Calculated properties

N guest atom in an interstitial hole of the asymmetric 70° (10 $\bar{6}$ $\bar{4}$ 1)/(8 $\bar{6}$ $\bar{2}$ $\bar{9}$) grain boundary of A3 (hcp) Ru, position 3 in the MLIP stability order of 130 sites (most stable = 1), coverage of 0.99 solute atoms per nm² by PBEsol (remark: not checked against measurements) -> segregation energy relative to the most stable bulk Ru site (negative = bound) -1.95 eV